DFT results

With rev-vdW-DF2, we obtain for adsorbed CH3C on the (111) surface of iridium (slab area 1.03 × 10⁻¹⁴ cm² per cell) a mean formation energy per adsorbate (7.8 per nm², against CH4(g) and H2(g)) of 0.94 eV and a mean formation energy per adsorbate (9.7 per nm², against CH4(g) and H2(g)) of 1.28 eV.
With RPBE//rev-vdW-DF2, we obtain for N adlayer on MnP-structured RhSi(011), Si-terminated, indexed in the b < a < c axis setting (slab area 1.58 × 10⁻¹⁴ cm² per cell) (remark: not checked against measurements) a mean formation energy per adsorbate (0.6 per nm², against N2(g)) of 1.02 eV.